First-principles data

r2SCAN+rVV10 run on VMoMn₄ (space group F4̄3m, #216) finished: mean density of states in a window of roughly ±0.4 eV centred on EF = 1.325 states/eV per atom
HSE06 run on Mg₄LaIr₂ (space group P4₂/mnm, #136) (remark: doubtful: it includes the strain energy of another functional's geometry) finished: E_form = -0.47 eV atom⁻¹
LDA run on Mo (space group Pm-3n), (001) surface, 10.6 Å film finished: mean density of states in a window of roughly ±0.2 eV centred on EF = 0.889 states/eV per atom
r²SCAN run on ZnAlSiN₃ (space group P1, #1) finished: cell length a = 4.967 Å, cell parameter along the b axis = 5.370 Å, unit-cell parameter c = 5.375 Å
r²SCAN run on Sr₃Hg₂SnGe (space group C2/c, #15) (remark: doubtful: it includes the strain energy of another functional's geometry) finished: enthalpy of mixing ΔH_mix from the Immm end members Sr₃Hg₂Sn₂ and Sr₃Hg₂Ge₂ = 7.585 meV/atom
rMS-RPBEl run on VMo₂ (space group P2₁/m, #11) finished: mean density of states in a window of roughly ±0.2 eV centred on EF = 0.612 states/eV per atom
SCAN run on tellurium(IV) oxide (TeO₂) (space group P2₁2₁2₁, #19), Mn dopant on a Te site, 1 out of 8 (remark: doubtful: it includes the strain energy of another functional's geometry) finished: energy of substitution = -1.18 eV
PBEsol run on BaMgCuAs₂ (100) surface (space group I4̄m2, #119), 8.4 Å thick layer finished: mean density of states in a window of roughly ±0.2 eV centred on EF = 0.274 states/eV per atom